DFT results

crystal, case, functional, remark, top zone-centre optical mode [cm-1]
B2 AuMg, +2.4% uniaxial strain along [001], PBE, without LO-TO splitting, 189